At the DFT-PBEsol level, MgCdZn2S4 (I-42m, tetragonal) shows a bulk modulus of 68 GPa.

At the DFT (r2SCAN) level, ZrNiSb (P63mc) shows a ρ_calc of 8.188 g/cm3, a ⟨dNN⟩ of 2.642 Å, an a of 4.360 Å, a lattice constant c of 6.693 Å and a ⟨dNN⟩ (Zr site, 14-fold coordination) of 3.096 Å.